Calculated properties

Q: What does r2SCAN+rVV10 give for the reaction Mg* + 2 F* + 2 NH3(g) → Mg vacancy + Mg(NH2)2(g) + 2 HF(g) at a top Mg atom (originally bonded to 5 F) on MgF2(110) facet (1.58 nm² cell) (remark: this method missed its lab check on which materials etch)?
A: The overall energy of reaction per atom etched is 8.88 eV.

Q: What does RPBE//r2SCAN+rVV10 give for the reaction Zr* + 4 F* + HBr(g) → Zr vacancy + ZrF3Br(g) + HF(g) at a top Zr atom (originally bonded to 6 F) on non-crystalline ZrF4 (1.39 nm² cell) (remark: r2SCAN+rVV10 missed its lab check on which materials etch; one site of one small amorphous model)?
A: The overall energy of reaction per atom etched is 1.57 eV.

Task: estimate the r2SCAN+rVV10 result for the reaction Zr* + 4 F* + DME(g) → Zr vacancy + ZrF4(DME)(g) (DME = 1,2-dimethoxyethane) at a top Zr atom (originally bonded to 6 F; already out on the surface, 6.4 Å from its lattice site) on ZrO2(-111) (monoclinic, fluorinated surface, 18.0 F/nm²) (in a rebuilt form of the surface, 1.33 nm² cell) (remark: not checked against measurements; the surface has many rebuilt forms, and lower ones may exist; the surface is metastable, as it has a lower form).
Answer: overall energy of reaction per atom etched 1.10 eV

Task: estimate the r2SCAN+rVV10 result for the reaction Sn* + 4 F* + 3 NH3(g) → Sn vacancy + SnF(NH2)3(g) + 3 HF(g) at a top Sn atom (originally bonded to 6 F) on SnF4(001) facet (1.65 nm² cell) (remark: this method missed its lab check on which materials etch).
Answer: overall energy of reaction per atom etched 6.04 eV

Q: What does r2SCAN+rVV10 give for the reaction Pb* + 2 F* + SiI4(g) → Pb vacancy + PbFI(g) + SiFI3(g) at a top Pb atom (originally bonded to 7 F) on β-phase PbF2(111) (1.35 nm² cell) (remark: this method missed its lab check on which materials etch; may include a rearrangement of the surface; the vacancy's form may be peculiar to r2SCAN+rVV10)?
A: The overall energy of reaction per atom etched is 1.62 eV.

Q: What does RPBE//r2SCAN+rVV10 give for the reaction Y* + 3 HCl(g) + 2 NH3(g) → Y vacancy holding 3 H + YCl3(NH3)2(g) at a top Y atom (originally bonded to 5 O) on clean Y2O3(111), bixbyite (D5_3) structure (1.94 nm² cell) (remark: not checked against measurements)?
A: The overall energy of reaction per atom etched is -2.82 eV.

Task: estimate the RPBE//r2SCAN+rVV10 result for the etch reaction CuCl2(s) + H2O(g) → CuCl(OH)(g) + HCl(g) of bulk CuCl2 crystal in C2/m (remark: only r2SCAN+rVV10 has a lab check's verdict).
Answer: overall energy of reaction per atom etched 1.26 eV

Task: estimate the rev-vdW-DF2//r2SCAN+rVV10 result for the reaction Sr* + 2 F* + 2 PEt3(g) → Sr vacancy + SrF2(PEt3)2(g) at a top Sr atom (originally bonded to 7 F) on SrF2(111) facet (1.29 nm² cell) (remark: not checked against measurements).
Answer: overall energy of reaction per atom etched 4.78 eV

Q: What does HSE06-D3(BJ)//r2SCAN+rVV10 give for the reaction Al* + 3 F* + iPrOH(g) → AlF2(OiPr)(g) + HF(g) at the added Al atom (originally bonded to 5 F) on α-AlF3(01-12) with one added AlF3 unit (1.92 nm² cell) (remark: r2SCAN+rVV10 missed its lab check on which materials etch)?
A: The overall energy of reaction per atom etched is 3.62 eV.

Task: estimate the ωB97M-V//r2SCAN+rVV10 result for the reaction Y* + 3 F* + SiBr4(g) → Y vacancy + YF2Br(g) + SiFBr3(g) at a top Y atom (originally bonded to 8 F) on YF3(010) facet (1.66 nm² cell) (remark: r2SCAN+rVV10 missed its lab check on which materials etch).
Answer: overall energy of reaction per atom etched 6.06 eV

Task: estimate the ωB97M-V//r2SCAN+rVV10 result for the reaction Ni* + 2 Cl* + CH3OH(g) → NiCl(OCH3)(g) + HCl(g) at the added Ni atom (originally bonded to 4 Cl) on NiCl2(10-14) with an extra NiCl2 formula unit (1.44 nm² cell) (remark: r2SCAN+rVV10 missed its lab check on which materials etch).
Answer: overall energy of reaction per atom etched 2.21 eV

Task: estimate the ωB97M-V//r2SCAN+rVV10 result for the etch reaction LaF3(s) + 3 CF3COOH(g) → La(CF3COO)3(g) + 3 HF(g) of bulk LaF3 crystal in P-3c1 (remark: only r2SCAN+rVV10 has a lab check's verdict).
Answer: overall energy of reaction per atom etched 4.26 eV

Q: What does RPBE//r2SCAN+rVV10 give for the reaction Ga* + 3 Hdmae(g) → Ga vacancy holding 3 H + Ga(dmae)3(g) (dmae = 2-dimethylaminoethoxide) at a top Ga atom (originally bonded to 3 O) on adsorbate-free β-Ga2O3(010) (1.37 nm² cell) (remark: r2SCAN+rVV10 missed its lab check on which materials etch; the surface is metastable, as it has a lower form)?
A: The overall energy of reaction per atom etched is -2.35 eV.

Q: What does RPBE//r2SCAN+rVV10 give for the etch reaction LaCl3(s) + 2 HNMe2(g) → LaCl(NMe2)2(g) + 2 HCl(g) of bulk LaCl3 crystal in P63/m (remark: only r2SCAN+rVV10 has a lab check's verdict)?
A: The overall energy of reaction per atom etched is 4.24 eV.

Task: estimate the RPBE//r2SCAN+rVV10 result for the reaction Hf* + 4 F* + 3 Si(CH3)3(OCH3)(g) → Hf vacancy + HfF(OCH3)3(g) + 3 SiF(CH3)3(g) at a top Hf atom (originally bonded to 6 F) on HfF4(-111) facet (1.78 nm² cell) (remark: r2SCAN+rVV10 missed its lab check on which materials etch).
Answer: overall energy of reaction per atom etched 0.79 eV

Task: estimate the HSE06-D3(BJ)//r2SCAN+rVV10 result for the reaction Al* + 3 HCl(g) + 2 CH3CN(g) → Al vacancy holding 3 H + AlCl3(CH3CN)2(g) at a top Al atom (originally bonded to 3 O) on bare α-Al2O3(0001) (1.37 nm² cell) (remark: not checked against measurements).
Answer: overall energy of reaction per atom etched -2.89 eV

Task: estimate the RPBE//r2SCAN+rVV10 result for the reaction Hf* + 4 Cl* + 4 CF3COOH(g) → Hf vacancy + Hf(CF3COO)4(g) + 4 HCl(g) at a top Hf atom (originally bonded to 4 O and 3 Cl) on Cl-covered monoclinic HfO2(-111), 9.2 Cl atoms/nm² (1.31 nm² cell) (remark: r2SCAN+rVV10 missed its lab check on which materials etch; includes the strain of a crowded layer; may include a rearrangement of the surface).
Answer: overall energy of reaction per atom etched -1.60 eV

Q: What does RPBE//r2SCAN+rVV10 give for the reaction Ga* + 3 F* + Si(CH3)3(OCH3)(g) → Ga vacancy + GaF2(OCH3)(g) + SiF(CH3)3(g) at a top Ga atom (originally bonded to 6 F) on GaF3(01-12) at its sixfold site (2.01 nm² cell) (remark: r2SCAN+rVV10 missed its lab check on which materials etch)?
A: The overall energy of reaction per atom etched is 1.69 eV.

Task: estimate the RPBE//r2SCAN+rVV10 result for the etch reaction InF3(s) + 2 H2O(g) → InF(OH)2(g) + 2 HF(g) of bulk InF3 crystal in R-3c (remark: only r2SCAN+rVV10 has a lab check's verdict).
Answer: overall energy of reaction per atom etched 2.46 eV

Task: estimate the ωB97M-V//r2SCAN+rVV10 result for the reaction Ti* + 4 F* + H2(g) → Ti vacancy + TiHF3(g) + HF(g) at a top Ti atom (originally bonded to 4 O and 2 F) on anatase TiO2(101) after fluorination to 10.3 F nm⁻² (1.16 nm² cell) (remark: r2SCAN+rVV10 missed its lab check on which materials etch).
Answer: overall energy of reaction per atom etched 5.38 eV

Q: What does HSE06-D3(BJ)//r2SCAN+rVV10 give for the reaction Ca* + 2 F* + 2 CH3OH(g) → Ca vacancy + Ca(OCH3)2(g) + 2 HF(g) at a top Ca atom (originally bonded to 7 F) on CaF2(111) facet (1.52 nm² cell) (remark: r2SCAN+rVV10 missed its lab check on which materials etch)?
A: The overall energy of reaction per atom etched is 7.72 eV.

Task: estimate the r2SCAN+rVV10 result for the etch reaction BaF2(s) + H(Me2amd)(g) → BaF(Me2amd)(g) + HF(g) (Me2amd = N,N'-dimethylacetamidinate) of bulk BaF2 crystal in Fm-3m.
Answer: overall energy of reaction per atom etched 4.68 eV